r²SCAN run on O vacancy–N complex near the amorphous Al2O3/bixbyite In2O3(001) interface, 5.2 Å into the a-Al2O3 from interface 1 (remark: one site in one model; a metastable level in HSE06; includes a wider rearrangement of the stack; the same calculation in HSE06 missed its lab check) finished: charge-transition level (+1/0) above the valence band edge of bixbyite In2O3 = 1.01 eV